formula; space group; case; functional; remark; result
anti-Ruddlesden-Popper Sr₄P₂O; -; -; PBE+D3(BJ); -; calculated smallest direct gap 1.312 eV
Ba₅P₄; Pnma; under uniaxial strain of +0.8% in the [001] direction; DFT-PBEsol; doubtful; electron effective mass 1.55 m_e